Simulation summary

At the fully quasi-harmonic phonons in HSE06 (with r²SCAN's k-mesh correction) level, Si3PON5 [Pc, no. 7] shows a HSE06 fully quasi-harmonic mean linear CTE at 300 K of 0.6 ppm/K.

According to fully quasi-harmonic phonons in HSE06 (with r²SCAN's k-mesh correction), Be2SiO4 [R-3] has a HSE06 fully quasi-harmonic mean linear CTE at 300 K of 3.0 ppm/K. Experimentally, it has a linear thermal expansion coefficient of 6.36 10⁻⁶/K (phenacite, 298 to 1273 K).

According to fully quasi-harmonic phonons in HSE06 (with r²SCAN's k-mesh correction), Sc2InS4 [C2/m, no. 12] has a HSE06 fully quasi-harmonic mean linear CTE at 300 K of 8.5 ppm/K.

According to fully quasi-harmonic phonons in HSE06 (with r²SCAN's k-mesh correction), Zn2SiO4 phase II has a HSE06 fully quasi-harmonic mean linear CTE at 300 K of 2.6 ppm/K. Measurements on Zn2SiO4 (willemite, R-3) find a linear thermal expansion coefficient of 3.2 10⁻⁶/K.